First-principles data

1. amorphous Y2O3, reaction Y-O + NH3 → Y-NH2 + H-O of one molecule with one Y-O bond, at one 2.21 Å bond picked as typical, with the attacked Y bonded to 6 O, and the leaving O to 4 Y at angles of 94°, 106° and 132° to the bond, before the molecule comes: r2SCAN+rVV10 (remark: a learned potential made the glass) net Bader charge of the yttrium atom under attack 2.18 e, net Bader charge on the departing O -1.44 e